Relaxed structures from a DFT study of Cd on Ga's site at the Ga core of the 30° Shockley partial in GaSb (F-43m)

They can include metastable forms and reference structures, such as a clean host or a free molecule. Learned potentials proposed many of the starting structures, and made any amorphous part.

The defect in the dipole's cell (CdGa287Sb288, charge -1), relaxed in r2SCAN:
576
Lattice="23.1983 -21.2788 1.0439 21.9976 21.2788 -0.9209 0 0 17.3492" pbc="T T T"
Sb 13.517 10.182 -0.389
Ga 31.081 11.061 -0.312
Sb 18.61 6.642 -0.198
Sb 26.135 6.616 -0.165
Ga 21.124 7.515 -0.163
Ga 28.629 7.499 -0.222
Sb 21.089 10.169 -0.176
Sb 28.6 10.152 -0.226
Ga 23.601 11.041 -0.171
Ga 16.048 11.052 -0.248
Sb 16.074 13.717 -0.22
Ga 26.092 14.58 -0.163
Sb 23.711 3.085 -0.079
Ga 18.676 3.989 -0.127
Ga 26.208 3.965 -0.107
Sb 23.59 13.7 -0.131
Ga 18.602 14.59 -0.143
Sb 26.116 17.239 -0.083
Sb 18.661 17.251 -0.055
Ga 21.186 18.149 -0.027
Sb 14.018 -0.481 0.149
Ga 23.831 0.434 0.051
Ga 16.462 0.453 0.058
Ga 14.035 -3.144 0.305
Ga 29.07 -3.106 0.263
Sb 31.692 -7.503 0.432
Sb 34.228 -3.878 0.433
Ga 11.608 -6.83 0.503
Ga 34.211 -6.563 0.534
Sb 11.627 -4.216 0.51
Sb 9.078 -7.585 0.643
Ga 6.604 -3.137 0.774
Ga 36.775 -3.037 0.929
Sb 6.648 -0.457 0.935
Ga 4.212 0.478 1.048
Sb 44.597 -0.459 1.182
Ga 42.122 0.446 1.247
Sb 4.564 3.121 1.305
Sb 36.935 -0.392 1.406
Ga 7.119 3.989 1.374
Sb 7.176 6.651 1.477
Ga 37.319 4.055 1.624
Sb 37.357 6.693 1.66
Ga 9.713 7.5 1.689
Ga 12.247 11.097 1.747
Sb 12.36 3.045 1.83
Sb 34.835 3.218 1.827
Ga 32.367 7.559 1.796
Sb 32.361 10.198 1.819
Ga 14.867 3.978 1.947
Sb 14.813 6.638 1.861
Sb 29.895 6.628 1.934
Sb 17.314 10.178 1.936
Sb 10.365 -0.676 2.006
Ga 29.954 3.974 2.003
Sb 22.378 6.628 2.018
Ga 17.334 7.52 1.958
Ga 24.885 7.5 2.005
Sb 24.847 10.154 1.977
Ga 19.838 11.047 2
Ga 27.347 11.029 1.951
Sb 19.845 13.708 2.032
Sb 27.329 13.683 1.989
Sb 32.522 -0.439 2.133
Sb 19.945 3.096 2.067
Sb 27.474 3.069 2.057
Ga 22.449 3.976 2.078
Ga 22.36 14.588 2.06
Sb 22.4 17.251 2.138
Ga 24.907 18.148 2.116
Sb 25.133 -0.454 2.21
Ga 20.098 0.448 2.241
Ga 27.63 0.421 2.162
Ga 22.764 -17.26 2.349
Sb 17.61 -0.447 2.288
Ga 12.733 0.437 2.262
Sb 20.263 -18.166 2.383
Sb 22.831 -14.605 2.43
Ga 25.341 -13.721 2.441
Ga 22.829 -6.638 2.439
Sb 22.77 -3.985 2.369
Ga 17.754 -3.1 2.395
Ga 25.273 -3.105 2.373
Ga 17.849 -13.705 2.496
Sb 17.856 -11.056 2.524
Sb 25.365 -11.063 2.473
Ga 20.352 -10.173 2.474
Ga 27.879 -10.184 2.52
Sb 20.328 -7.52 2.456
Sb 27.876 -7.525 2.492
Ga 15.313 -6.66 2.537
Sb 15.273 -4.006 2.482
Sb 30.355 -3.982 2.478
Ga 32.865 -3.055 2.53
Ga 30.393 -6.641 2.575
Ga 10.333 -3.266 2.617
Sb 32.934 -11.098 2.681
Ga 12.862 -10.223 2.658
Sb 12.835 -7.58 2.695
Sb 35.478 -7.501 2.737
Ga 34.812 0.705 2.662
Ga 7.822 -6.721 2.83
Sb 7.839 -4.076 2.89
Ga 38.014 -6.655 2.982
Ga 8.107 0.45 2.995
Sb 38.066 -3.993 3.069
Ga 40.617 -3.13 3.168
Sb 3.048 -0.46 3.222
Ga 0.578 0.463 3.282
Sb 40.89 -0.473 3.4
Ga 38.424 0.392 3.502
Sb 8.428 3.067 3.528
Sb 38.541 3.084 3.735
Ga 36.112 7.559 3.848
Ga 10.994 3.883 3.921
Sb 10.991 6.574 3.89
Sb 13.501 10.179 3.942
Ga 33.628 4.17 3.987
Sb 33.591 6.777 3.982
Ga 13.511 7.5 4.002
Ga 31.116 11.049 4.009
Sb 18.603 6.634 4.143
Ga 28.639 7.512 4.106
Sb 28.632 10.164 4.094
Ga 16.02 11.058 4.081
Sb 16.063 13.726 4.121
Sb 16.152 3.092 4.16
Sb 31.211 3.089 4.159
Ga 26.216 3.948 4.216
Ga 18.668 3.979 4.216
Sb 26.156 6.591 4.154
Ga 21.118 7.515 4.183
Sb 21.095 10.17 4.173
Ga 23.621 11.028 4.155
Sb 23.601 13.695 4.217
Ga 18.594 14.59 4.211
Ga 26.103 14.584 4.181
Ga 31.279 0.409 4.311
Sb 23.715 3.088 4.258
Sb 26.154 17.248 4.253
Sb 18.641 17.253 4.296
Ga 21.153 18.174 4.308
Sb 28.809 -0.458 4.392
Sb 21.394 -0.449 4.395
Ga 16.293 0.448 4.427
Ga 23.88 0.439 4.372
Sb 23.999 -18.153 4.509
Ga 26.52 -17.256 4.525
Ga 21.509 -3.1 4.528
Sb 13.791 -0.476 4.544
Ga 19.021 -17.269 4.57
Sb 19.083 -14.611 4.645
Sb 26.593 -14.6 4.613
Ga 21.582 -13.72 4.608
Sb 21.599 -11.063 4.64
Ga 24.104 -10.179 4.638
Sb 24.087 -7.524 4.618
Ga 19.074 -6.642 4.626
Ga 26.598 -6.647 4.645
Sb 19.018 -3.99 4.561
Sb 26.544 -3.993 4.566
Ga 14.008 -3.126 4.646
Ga 29.052 -3.101 4.608
Ga 29.117 -13.721 4.679
Sb 29.154 -11.057 4.702
Ga 16.605 -10.18 4.703
Sb 16.582 -7.531 4.691
Sb 14.122 -11.087 4.798
Ga 31.68 -10.178 4.824
Sb 31.699 -7.502 4.768
Ga 11.543 -6.654 4.849
Sb 34.249 -3.881 4.768
Ga 34.222 -6.566 4.868
Sb 11.522 -3.983 4.862
Sb 9.072 -7.58 4.981
Ga 6.663 -3.148 5.107
Ga 36.821 -3.083 5.245
Sb 6.914 -0.479 5.213
Ga 34.902 0.699 5.175
Ga 4.415 0.456 5.337
Sb 44.506 -0.44 5.547
Ga 42.028 0.457 5.634
Sb 4.593 3.114 5.631
Sb 37.186 -0.464 5.689
Ga 7.135 3.984 5.691
Sb 7.189 6.649 5.802
Ga 37.345 4.06 5.919
Sb 37.365 6.697 5.993
Ga 9.722 7.5 6.021
Sb 34.876 3.197 6.076
Ga 12.252 11.099 6.089
Sb 12.316 3.023 6.185
Sb 14.793 6.616 6.202
Ga 32.351 7.574 6.184
Sb 32.34 10.21 6.189
Ga 14.841 3.95 6.291
Ga 29.938 3.985 6.304
Sb 29.879 6.639 6.277
Ga 17.315 7.505 6.294
Ga 24.901 7.497 6.304
Sb 24.893 10.118 6.257
Sb 17.277 10.166 6.251
Ga 19.793 11.027 6.334
Ga 27.352 11.012 6.259
Sb 27.316 13.671 6.339
Sb 32.75 -0.38 6.412
Sb 19.95 3.094 6.402
Sb 27.458 3.085 6.407
Ga 22.45 3.987 6.414
Sb 22.384 6.637 6.359
Sb 19.857 13.695 6.364
Ga 22.363 14.627 6.393
Sb 22.401 17.279 6.445
Ga 24.915 18.16 6.439
Ga 20.124 0.447 6.537
Sb 17.644 -0.454 6.558
Sb 25.097 -0.455 6.577
Ga 27.576 0.435 6.551
Sb 20.245 -18.158 6.727
Ga 22.754 -17.261 6.691
Sb 22.766 -3.986 6.712
Ga 17.754 -3.106 6.718
Ga 25.268 -3.105 6.714
Sb 22.826 -14.605 6.77
Ga 17.855 -13.703 6.828
Ga 25.336 -13.713 6.781
Sb 25.368 -11.056 6.81
Ga 20.352 -10.172 6.814
Sb 20.325 -7.52 6.8
Sb 27.887 -7.515 6.828
Ga 22.826 -6.639 6.781
Sb 15.274 -4.012 6.802
Sb 30.379 -3.959 6.807
Ga 12.563 0.418 6.763
Sb 17.856 -11.054 6.863
Ga 27.885 -10.175 6.859
Ga 15.316 -6.665 6.862
Ga 30.408 -6.623 6.907
Ga 32.894 -3.016 6.851
Sb 32.94 -11.098 7.02
Ga 12.848 -10.226 6.965
Sb 12.836 -7.585 6.96
Sb 35.475 -7.5 7.08
Ga 10.302 -3.264 7.141
Ga 7.804 -6.734 7.174
Ga 38.008 -6.653 7.334
Sb 7.815 -4.09 7.263
Sb 38.05 -3.988 7.438
Ga 40.595 -3.117 7.52
Sb 3.105 -0.446 7.48
Ga 7.938 0.484 7.498
Ga 0.629 0.462 7.561
Sb 10.286 -0.67 7.755
Sb 40.77 -0.451 7.797
Ga 38.284 0.482 7.942
Sb 8.392 3.096 7.884
Sb 38.512 3.142 8.086
Sb 10.983 6.583 8.234
Ga 36.108 7.564 8.182
Ga 10.975 3.897 8.271
Ga 33.641 4.008 8.297
Sb 33.625 6.665 8.305
Ga 13.508 7.503 8.342
Sb 13.511 10.181 8.286
Sb 28.58 10.157 8.449
Ga 16.039 11.05 8.426
Ga 31.062 11.058 8.364
Sb 16.156 3.073 8.494
Sb 31.176 3.119 8.483
Ga 18.656 3.967 8.547
Sb 18.585 6.609 8.476
Sb 26.122 6.63 8.51
Ga 21.079 7.513 8.511
Ga 28.617 7.507 8.453
Sb 20.992 10.137 8.496
Cd 23.592 11.042 8.499
Sb 16.076 13.715 8.455
Ga 18.605 14.588 8.531
Ga 26.079 14.621 8.513
Ga 31.407 0.477 8.554
Sb 23.71 3.089 8.595
Ga 26.203 3.982 8.568
Sb 23.592 13.795 8.55
Sb 18.664 17.25 8.62
Sb 26.137 17.27 8.593
Ga 21.185 18.159 8.648
Sb 21.34 -0.447 8.747
Sb 28.915 -0.449 8.688
Ga 16.454 0.44 8.732
Ga 23.829 0.439 8.725
Sb 24.009 -18.155 8.838
Sb 14.012 -0.491 8.824
Ga 19.017 -17.263 8.918
Ga 26.53 -17.26 8.85
Sb 26.599 -14.603 8.941
Ga 21.579 -13.719 8.948
Sb 19.002 -3.986 8.901
Sb 26.555 -3.984 8.9
Ga 21.496 -3.098 8.866
Ga 29.068 -3.097 8.937
Sb 19.078 -14.606 8.986
Ga 29.125 -13.732 9.009
Sb 21.602 -11.062 8.977
Sb 29.155 -11.065 9.037
Ga 16.593 -10.184 9.04
Ga 24.108 -10.176 8.976
Sb 16.565 -7.532 9.032
Sb 24.096 -7.52 8.954
Ga 19.059 -6.64 8.966
Ga 26.607 -6.64 8.98
Ga 14.03 -3.151 8.98
Sb 14.098 -11.065 9.134
Sb 31.693 -7.503 9.107
Sb 34.231 -3.878 9.107
Ga 31.679 -10.18 9.16
Ga 11.6 -6.834 9.178
Ga 34.213 -6.564 9.208
Sb 11.622 -4.22 9.185
Sb 9.071 -7.588 9.318
Ga 6.617 -3.112 9.449
Ga 36.779 -3.039 9.603
Sb 6.654 -0.438 9.611
Ga 4.212 0.483 9.722
Sb 44.596 -0.451 9.855
Ga 42.122 0.45 9.921
Sb 4.565 3.125 9.98
Ga 7.12 3.991 10.049
Sb 36.938 -0.393 10.08
Sb 7.177 6.652 10.152
Ga 37.318 4.055 10.297
Sb 37.355 6.694 10.333
Ga 9.714 7.501 10.365
Ga 12.252 11.097 10.427
Sb 12.356 3.042 10.505
Sb 34.833 3.218 10.5
Sb 14.807 6.634 10.537
Ga 32.359 7.562 10.474
Sb 32.343 10.201 10.5
Ga 14.862 3.975 10.622
Sb 29.886 6.634 10.61
Ga 17.326 7.517 10.628
Sb 17.281 10.176 10.625
Sb 10.364 -0.679 10.683
Sb 19.944 3.093 10.739
Sb 27.464 3.085 10.738
Ga 22.445 3.986 10.75
Ga 29.948 3.98 10.68
Sb 22.38 6.636 10.68
Ga 24.898 7.497 10.712
Sb 24.887 10.118 10.74
Ga 19.796 11.035 10.655
Ga 27.347 11.016 10.657
Sb 19.853 13.703 10.701
Sb 27.32 13.676 10.651
Ga 22.357 14.634 10.714
Sb 32.522 -0.438 10.805
Ga 27.625 0.434 10.84
Sb 22.392 17.283 10.828
Ga 24.907 18.157 10.788
Sb 25.132 -0.452 10.884
Ga 12.731 0.434 10.937
Ga 20.096 0.447 10.916
Ga 22.765 -17.262 11.023
Sb 22.77 -3.984 11.043
Ga 25.273 -3.103 11.047
Sb 17.609 -0.449 10.963
Sb 20.262 -18.163 11.057
Sb 22.832 -14.607 11.104
Ga 25.342 -13.722 11.115
Sb 25.367 -11.064 11.147
Ga 20.351 -10.173 11.147
Sb 20.328 -7.52 11.13
Ga 22.829 -6.637 11.113
Sb 30.355 -3.981 11.15
Ga 17.752 -3.101 11.07
Ga 17.847 -13.705 11.17
Sb 17.854 -11.055 11.196
Ga 27.882 -10.184 11.193
Sb 27.877 -7.526 11.166
Ga 15.31 -6.662 11.212
Ga 30.394 -6.64 11.248
Sb 15.271 -4.008 11.158
Ga 32.866 -3.055 11.203
Ga 12.849 -10.224 11.336
Ga 10.332 -3.269 11.293
Ga 34.813 0.704 11.333
Sb 32.937 -11.098 11.359
Sb 12.832 -7.581 11.369
Sb 35.479 -7.502 11.413
Ga 7.81 -6.723 11.503
Sb 7.838 -4.076 11.562
Ga 38.016 -6.658 11.655
Sb 38.07 -3.995 11.745
Ga 8.111 0.457 11.672
Ga 40.621 -3.129 11.842
Sb 3.05 -0.453 11.898
Ga 0.576 0.459 11.962
Sb 40.893 -0.472 12.075
Ga 38.426 0.392 12.177
Sb 8.43 3.072 12.205
Sb 38.541 3.084 12.407
Ga 36.112 7.558 12.522
Ga 10.996 3.885 12.597
Sb 10.992 6.575 12.568
Sb 13.5 10.18 12.631
Ga 33.628 4.169 12.661
Sb 33.591 6.776 12.654
Ga 13.512 7.501 12.679
Ga 31.115 11.049 12.708
Sb 16.152 3.092 12.834
Sb 31.211 3.089 12.831
Sb 18.603 6.634 12.813
Ga 21.118 7.516 12.843
Ga 28.639 7.513 12.79
Sb 21.096 10.171 12.822
Sb 28.63 10.165 12.798
Ga 16.019 11.059 12.775
Sb 16.062 13.726 12.799
Ga 26.103 14.584 12.84
Sb 23.715 3.088 12.928
Ga 26.216 3.949 12.916
Ga 18.668 3.98 12.887
Sb 26.155 6.592 12.861
Ga 23.622 11.03 12.852
Sb 23.6 13.698 12.865
Ga 18.594 14.59 12.867
Sb 26.154 17.249 12.923
Ga 23.88 0.44 13.046
Ga 31.279 0.408 12.984
Sb 18.641 17.252 12.973
Ga 21.154 18.173 13.003
Sb 28.809 -0.459 13.064
Sb 21.394 -0.449 13.07
Ga 16.292 0.448 13.101
Sb 23.997 -18.156 13.186
Ga 19.021 -17.268 13.245
Ga 26.518 -17.258 13.201
Sb 19.018 -3.99 13.236
Sb 26.544 -3.994 13.239
Ga 21.509 -3.1 13.203
Sb 13.791 -0.476 13.219
Sb 19.083 -14.61 13.318
Sb 26.593 -14.601 13.288
Ga 21.582 -13.721 13.281
Sb 21.599 -11.063 13.312
Ga 24.104 -10.179 13.311
Sb 24.087 -7.524 13.292
Ga 19.074 -6.642 13.301
Ga 26.598 -6.648 13.319
Ga 14.008 -3.126 13.321
Ga 29.052 -3.102 13.28
Ga 29.117 -13.723 13.354
Sb 29.153 -11.059 13.377
Ga 16.605 -10.18 13.376
Sb 16.582 -7.531 13.365
Sb 31.699 -7.503 13.442
Sb 34.25 -3.882 13.441
Sb 14.122 -11.087 13.47
Ga 31.679 -10.179 13.5
Ga 11.544 -6.655 13.524
Ga 34.222 -6.567 13.542
Sb 11.523 -3.984 13.538
Sb 9.071 -7.58 13.652
Ga 6.664 -3.148 13.778
Ga 34.903 0.697 13.846
Ga 36.821 -3.083 13.918
Sb 6.914 -0.479 13.887
Ga 4.415 0.455 14.014
Sb 44.507 -0.442 14.235
Ga 42.028 0.455 14.311
Sb 4.592 3.113 14.307
Sb 37.186 -0.464 14.363
Ga 7.134 3.983 14.369
Sb 7.188 6.647 14.478
Ga 37.347 4.059 14.592
Sb 34.878 3.195 14.748
Sb 37.367 6.696 14.666
Ga 9.72 7.5 14.697
Ga 12.246 11.099 14.77
Sb 12.321 3.027 14.862
Sb 14.8 6.621 14.879
Ga 32.359 7.571 14.86
Sb 17.31 10.171 14.942
Sb 32.359 10.207 14.869
Ga 14.848 3.955 14.967
Ga 29.944 3.979 14.981
Sb 22.381 6.628 15.021
Sb 29.888 6.633 14.952
Ga 17.325 7.509 14.966
Ga 24.887 7.499 15.012
Sb 24.846 10.152 15.021
Ga 19.836 11.041 14.99
Ga 27.346 11.025 14.965
Sb 19.849 13.702 15.033
Sb 27.323 13.677 15.002
Ga 22.364 14.587 15.045
Sb 32.751 -0.382 15.084
Sb 19.951 3.096 15.074
Sb 27.466 3.07 15.088
Ga 22.454 3.977 15.086
Sb 22.41 17.25 15.134
Ga 24.917 18.153 15.11
Sb 17.645 -0.451 15.233
Ga 20.125 0.448 15.212
Ga 27.581 0.422 15.228
Sb 25.098 -0.457 15.251
Sb 20.244 -18.159 15.401
Ga 22.753 -17.262 15.366
Sb 22.825 -14.605 15.444
Sb 22.766 -3.987 15.387
Ga 17.756 -3.103 15.393
Ga 25.268 -3.107 15.388
Ga 12.565 0.421 15.438
Ga 17.857 -13.703 15.502
Ga 25.335 -13.714 15.455
Sb 17.858 -11.054 15.535
Sb 25.366 -11.056 15.484
Ga 20.353 -10.172 15.487
Ga 27.882 -10.176 15.533
Sb 20.326 -7.52 15.474
Sb 27.886 -7.515 15.502
Ga 15.319 -6.663 15.537
Ga 22.826 -6.639 15.455
Sb 15.276 -4.01 15.477
Sb 30.379 -3.962 15.479
Ga 32.894 -3.017 15.524
Ga 12.862 -10.225 15.643
Sb 12.839 -7.585 15.635
Ga 30.407 -6.625 15.58
Sb 32.935 -11.099 15.698
Sb 35.473 -7.5 15.756
Ga 7.816 -6.732 15.846
Ga 10.303 -3.262 15.816
Sb 7.815 -4.09 15.935
Ga 38.006 -6.651 16.008
Sb 38.046 -3.987 16.114
Ga 40.592 -3.118 16.193
Sb 3.105 -0.452 16.156
Ga 0.631 0.463 16.242
Ga 7.935 0.477 16.175
Sb 10.288 -0.669 16.429
Sb 40.767 -0.453 16.473
Ga 38.282 0.482 16.617
Sb 8.391 3.09 16.56
Sb 38.512 3.142 16.761
Ga 10.975 3.896 16.946
Sb 10.984 6.583 16.908
Ga 36.115 7.563 16.856
Ga 33.647 4.003 16.971
Sb 33.634 6.66 16.979
Ga 13.51 7.504 17.017
Ga 31.41 0.471 17.228
Sb 16.172 3.091 17.17
Sb 31.183 3.113 17.158
Sb 28.92 -0.461 17.362
Sb 21.341 -0.448 17.421
Sb 24.009 -18.155 17.515
Ga 26.53 -17.26 17.526
Ga 21.497 -3.098 17.541
Ga 19.017 -17.264 17.593
Sb 26.597 -14.603 17.616
Ga 21.579 -13.719 17.622
Sb 24.095 -7.521 17.629
Ga 19.061 -6.639 17.64
Sb 19.004 -3.985 17.575
Sb 26.555 -3.986 17.575
Sb 19.078 -14.607 17.661
Ga 29.123 -13.733 17.685
Sb 21.602 -11.062 17.651
Sb 29.15 -11.066 17.712
Ga 16.603 -10.183 17.715
Ga 24.107 -10.177 17.651
Sb 16.567 -7.531 17.706
Ga 26.606 -6.641 17.654
Sb 14.111 -11.067 17.809
Ga 31.672 -10.18 17.835
